DFT results

| formula | system | theory | remark | result |
|---|---|---|---|---|
| amorphous oxide of In and Ga in the atomic ratio 1:5 | O atom (bonded to 3 Ga at 1.87 to 1.92 Å), defect-free, melt-quenched sample 7 | DFT-r2SCAN | such values missed their lab check; a learned potential made the glass | ¹⁷O C_Q 5.62 MHz; η (EFG) 0.23 |
| amorphous oxide of In and Zn in the atomic ratio 1:5 | O atom (bonded to 4 Zn; 3.02 Å from the defect) at an O vacancy (charge 0; the missing O was bonded to 1 In and 3 Zn; nearest metals Zn at 1.7 Å, Zn at 1.9 Å, Zn at 2.0 Å, In at 2.6 Å and Zn at 3.1 Å) | LAK on r2SCAN geometries | such values missed their lab check; a learned potential made the glass; it may ionize in a larger cell | ¹⁷O C_Q 2.67 MHz |
| amorphous oxide of In and Zn in the atomic ratio 1:1 | O atom (bonded to 4 Zn; to 3 Zn without the defect; 2.62 Å from the defect) at an O vacancy with one H 2.2 Å away (charge -1; as H on metal; the missing O was bonded to 2 In and 1 Zn; the metals nearest to the vacant site are Zn at 1.7 Å, In at 1.7 Å, In at 1.9 Å, Zn at 3.1 Å and Zn at 3.5 Å) | LAK on r2SCAN geometries | such values missed their lab check; a learned potential made the glass; it may ionize in a larger cell; metals trap two of the electrons, and in HSE06 such forms are almost never as stable as charge +1 | ¹⁷O C_Q 3.36 MHz |
| amorphous oxide of In and Zn in the atomic ratio 2:1 | O atom (bonded to 2 In and 2 Zn; 3.66 Å from the defect) at interstitial H (charge +1; as a hydroxyl; nearest metals Zn at 2.4 Å, In at 2.5 Å, Zn at 2.5 Å, In at 2.9 Å and Zn at 3.1 Å) | HSE06 on r2SCAN geometries | such values missed their lab check; a learned potential made the glass | ¹⁷O C_Q 2.65 MHz |
| amorphous Ga2O3 | O atom (neighbours Ga at 1.83 Å (which has 5 O), Ga at 1.92 Å (5 O), Ga at 1.96 Å (5 O); 2.17 Å from the defect) at an O vacancy holding one H (charge +1; as H on metal; the missing O was bonded to 3 Ga; nearest metals Ga at 1.6 Å, Ga at 2.8 Å, Ga at 3.0 Å, Ga at 3.1 Å and Ga at 3.3 Å) | HSE06 on r2SCAN geometries | such values missed their lab check; a learned potential made the glass | ¹⁷O C_Q 2.66 MHz; η (EFG) 0.89 |
| In-Ga-Zn oxide (amorphous, 1:4:1 metal atomic ratio) | O atom (neighbours Ga at 1.92 Å (which has 4 O), Zn at 2.13 Å (4 O), In at 2.14 Å (6 O), In at 2.16 Å (5 O); 3.77 Å from the defect) at an O vacancy holding two H (charge 0; as two H on metals; the missing O was bonded to 2 Ga and 1 Zn; nearest metals Ga at 1.8 Å, Ga at 2.4 Å, Zn at 2.6 Å, Ga at 3.0 Å and Ga at 3.6 Å) | HSE06 on r2SCAN geometries | such values missed their lab check; a learned potential made the glass; includes a lasting rearrangement of the glass | ¹⁷O C_Q 2.80 MHz; η (EFG) 0.13 |
| amorphous oxide of Ga and Zn in the atomic ratio 1:1 | O atom (bonded to 1 Ga and 2 Zn; 3.04 Å from the defect) at an O vacancy holding one H (charge -1; as H on metal; the missing O was bonded to 2 Ga and 1 Zn; nearest metals Zn at 1.7 Å, Ga at 1.7 Å, Ga at 2.1 Å, Zn at 3.4 Å and Ga at 3.5 Å) | HSE06 on r2SCAN geometries | such values missed their lab check; a learned potential made the glass; metals trap two of the electrons | ¹⁷O C_Q 4.00 MHz |
| amorphous oxide of In and Ga in the atomic ratio 2:1 | O atom (bonded to 3 In and 1 Ga; 2.79 Å from the defect) at an O vacancy (charge +2; the missing O was bonded to 3 In and 1 Ga; nearest metals In at 2.3 Å, Ga at 2.4 Å, In at 2.5 Å, In at 3.2 Å and Ga at 3.5 Å) | HSE06 on r2SCAN geometries | such values missed their lab check; a learned potential made the glass | ¹⁷O C_Q -3.35 MHz |
| amorphous oxide of Ga and Zn in the atomic ratio 5:1 | O atom (bonded to 2 Ga and 1 Zn at 1.83 to 1.95 Å) (the lower in coupling of 2 such), defect-free, melt-quenched sample 8 | HSE06 on r2SCAN geometries | such values missed their lab check; a learned potential made the glass | ¹⁷O C_Q 4.65 MHz |
| amorphous In-Ga oxide (In:Ga = 1:2) | O atom (bonded to 1 In and 2 Ga at 1.85 to 2.27 Å), defect-free, quenched sample 6 | HSE06 on r2SCAN geometries | such values missed their lab check; a learned potential made the glass | ¹⁷O C_Q 5.34 MHz |
| amorphous oxide of Ga and Zn in the atomic ratio 2:1 | O atom (bonded to 2 Ga and 1 Zn; 3.67 Å from the defect) at an O vacancy with two H 3.4 and 5.8 Å away (charge +2; as one H on metal and a hydroxyl; the missing O was bonded to 2 Ga and 1 Zn; the metals nearest to the vacant site are Ga at 1.7 Å, Ga at 2.0 Å, Zn at 2.2 Å, Ga at 3.3 Å and Zn at 3.4 Å) | DFT-r2SCAN | such values missed their lab check; a learned potential made the glass; includes a lasting rearrangement of the glass | ¹⁷O C_Q 5.50 MHz; η (EFG) 0.32 |
| In-Ga-Zn oxide (amorphous, 3:1:1 metal atomic ratio) | O atom (bonded to 2 In and 2 Zn; 3.75 Å from the defect) at an O vacancy (charge +2; the missing O was bonded to 2 In, 1 Ga and 1 Zn; nearest metals Zn at 2.3 Å, In at 2.5 Å, In at 2.7 Å, Ga at 2.9 Å and In at 3.1 Å) | HSE06 on r2SCAN geometries | such values missed their lab check; a learned potential made the glass | ¹⁷O C_Q 3.07 MHz |
| In-Ga-Zn oxide (amorphous, 2:3:1 metal atomic ratio) | O atom (bonded to 2 In and 1 Ga; 3.02 Å from the defect) at interstitial H (charge -1; as H on metal; nearest metals Ga at 1.9 Å, In at 1.9 Å, Ga at 3.0 Å, Ga at 3.2 Å and Ga at 3.3 Å) | DFT-r2SCAN | such values missed their lab check; a learned potential made the glass; usually not the lowest form at this charge | ¹⁷O C_Q 5.39 MHz; η (EFG) 0.54 |
| amorphous In-Ga-Zn oxide (In:Ga:Zn = 1:2:1) | O atom (bonded to 1 In, 1 Ga and 1 Zn; to 1 In, 1 Ga and 2 Zn without the defect; 3.19 Å from the defect) at an O vacancy (charge +2; the missing O was bonded to 2 Ga and 1 Zn; nearest metals Ga at 1.9 Å, Zn at 2.3 Å, Ga at 2.6 Å, Zn at 3.2 Å and Zn at 3.2 Å) | HSE06 on r2SCAN geometries | such values missed their lab check; a learned potential made the glass | ¹⁷O C_Q 3.55 MHz |
| amorphous In-Ga-Zn oxide (In:Ga:Zn = 2:1:2) | O atom (bonded to 1 In and 2 Ga; 3.55 Å from the defect) at an O vacancy (charge +2; the missing O was bonded to 1 In, 1 Ga and 2 Zn; nearest metals Ga at 2.1 Å, Zn at 2.4 Å, In at 2.6 Å, Zn at 2.8 Å and In at 3.1 Å) | DFT-r2SCAN | such values missed their lab check; a learned potential made the glass; includes a lasting rearrangement of the glass | ¹⁷O C_Q 3.88 MHz; η (EFG) 0.77 |
| amorphous oxide of Ga and Zn in the atomic ratio 1:5 | O atom (bonded to 4 Zn; 3.72 Å from the defect) (the lower in coupling of 2 such) at an O vacancy (charge +2; the missing O was bonded to 2 Ga and 1 Zn; nearest metals Ga at 2.1 Å, Zn at 2.6 Å, Zn at 3.0 Å, Ga at 3.3 Å and Zn at 3.4 Å) | DFT-r2SCAN | such values missed their lab check; a learned potential made the glass; the sign means little, as η is near 1 | ¹⁷O C_Q 1.89 MHz; η (EFG) 0.91 |
| amorphous oxide of In and Zn in the atomic ratio 5:1 | O atom (bonded to 3 In; 3.11 Å from the defect) at interstitial H (charge +1; as a hydroxyl; nearest metals In at 2.6 Å, In at 2.7 Å, In at 2.7 Å, In at 2.8 Å and In at 2.8 Å) | DFT-r2SCAN | such values missed their lab check; a learned potential made the glass | ¹⁷O C_Q 5.09 MHz; η (EFG) 0.27 |
| amorphous oxide of In and Zn in the atomic ratio 1:3 | O atom (bonded to 1 In and 3 Zn at 1.94 to 2.16 Å), defect-free, melt-quenched sample 6 | HSE06 on r2SCAN geometries | such values missed their lab check; a learned potential made the glass | ¹⁷O C_Q -1.62 MHz |
| In-Ga-Zn oxide (amorphous, 3:2:1 metal atomic ratio) | O atom (bonded to 3 In and 1 Zn at 2.04 to 2.30 Å), defect-free, melt-quenched sample 3 | HSE06 on r2SCAN geometries | such values missed their lab check; a learned potential made the glass | ¹⁷O C_Q -2.45 MHz |
| In-Ga-Zn oxide (amorphous, 4:1:1 metal atomic ratio) | O atom (bonded to 2 In and 1 Ga at 1.82 to 2.14 Å), defect-free, melt-quenched sample 7 | DFT-r2SCAN | such values missed their lab check; a learned potential made the glass | ¹⁷O C_Q 4.61 MHz; η (EFG) 0.43 |
| In-Ga-Zn oxide (amorphous, 2:1:3 metal atomic ratio) | O atom (bonded to 1 In and 3 Zn; 2.63 Å from the defect) at an O vacancy holding one H (charge +1; as H on metal; the missing O was bonded to 3 In and 1 Zn; nearest metals In at 2.0 Å, In at 2.1 Å, Zn at 2.5 Å, In at 2.6 Å and Zn at 3.2 Å) | LAK on r2SCAN geometries | such values missed their lab check; a learned potential made the glass | ¹⁷O C_Q 2.80 MHz |
| amorphous InGaZnO4 (cooled at 3 K/ps) | O atom (bonded to 2 In and 2 Ga at 1.92 to 2.37 Å), defect-free, quenched sample 6 | HSE06 on r2SCAN geometries | such values missed their lab check; a learned potential made the glass | ¹⁷O C_Q -2.24 MHz |
| amorphous In-Ga-Zn oxide (In:Ga:Zn = 10:1:1) | O atom (bonded to 4 In; 3.57 Å from the defect) at an O vacancy (charge +2; the missing O was bonded to 4 In; nearest metals In at 2.2 Å, In at 2.4 Å, In at 2.7 Å, In at 2.8 Å and In at 3.5 Å) | HSE06 on r2SCAN geometries | such values missed their lab check; a learned potential made the glass | ¹⁷O C_Q -1.13 MHz |
| In-Ga-Zn oxide (amorphous, 1:1:2 metal atomic ratio) | O atom (bonded to 1 Ga and 3 Zn; 2.71 Å from the defect) at an O vacancy with one H 3.4 Å away (charge -1; as H on metal; the missing O was bonded to 1 Ga and 3 Zn; the metals nearest to the vacant site are Zn at 1.5 Å, Ga at 1.6 Å, Zn at 2.8 Å, Zn at 3.3 Å and Zn at 3.4 Å) | LAK on r2SCAN geometries | such values missed their lab check; a learned potential made the glass; metals trap two of the electrons, and in HSE06 such forms are almost never as stable as charge +1 | ¹⁷O C_Q 2.29 MHz |
| amorphous Ga-Zn oxide (Ga:Zn = 1:2) | O atom (bonded to 1 Ga and 2 Zn at 1.80 to 1.95 Å), defect-free, quenched sample 7 | DFT-r2SCAN | such values missed their lab check; a learned potential made the glass | ¹⁷O C_Q 4.97 MHz; η (EFG) 0.47 |
| In-Ga-Zn oxide (amorphous, 1:1:4 metal atomic ratio) | O atom (bonded to 1 In and 3 Zn; 3.11 Å from the defect) at an O vacancy (charge +2; the missing O was bonded to 1 In and 2 Zn; nearest metals Zn at 1.9 Å, Zn at 2.2 Å, Zn at 2.6 Å, In at 3.0 Å and In at 3.4 Å) | HSE06 on r2SCAN geometries | such values missed their lab check; a learned potential made the glass | ¹⁷O C_Q -1.79 MHz |
| amorphous In-Ga oxide (In:Ga = 3:1) | O atom (bonded to 3 In; 3.68 Å from the defect) at interstitial H (charge +1; as a hydroxyl; nearest metals Ga at 2.4 Å, In at 2.6 Å, In at 2.7 Å, In at 2.9 Å and In at 3.1 Å) | LAK on r2SCAN geometries | such values missed their lab check; a learned potential made the glass; the sign means little, as η is near 1 | ¹⁷O C_Q -1.68 MHz |
| In-Ga-Zn oxide (amorphous, 1:3:6 metal atomic ratio) | O atom (bonded to 1 Ga and 3 Zn; 3.67 Å from the defect) at an O vacancy (charge +2; the missing O was bonded to 1 In and 3 Zn; nearest metals Zn at 2.2 Å, Zn at 2.2 Å, Zn at 2.3 Å, In at 2.4 Å and Zn at 3.0 Å) | LAK on r2SCAN geometries | such values missed their lab check; a learned potential made the glass; includes a lasting rearrangement of the glass | ¹⁷O C_Q -1.76 MHz |
| amorphous oxide of In and Ga in the atomic ratio 1:1 | O atom (bonded to 2 In and 2 Ga; 3.87 Å from the defect) at an O vacancy holding one H (charge -1; as H on metal; the missing O was bonded to 3 In and 1 Ga; nearest metals Ga at 1.5 Å, In at 2.4 Å, In at 2.4 Å, In at 2.5 Å and Ga at 3.6 Å) | HSE06 on r2SCAN geometries | such values missed their lab check; a learned potential made the glass; it may ionize in a larger cell; metals trap two of the electrons, and in HSE06 such forms are almost never as stable as charge +1 | ¹⁷O C_Q 4.13 MHz |